| Crystal | Symmetry | Theory | net spin moment [Bohr magnetons per atom] |
|---|---|---|---|
| CsLiMnS2 | I-4m2 | r2SCAN | 0.0 |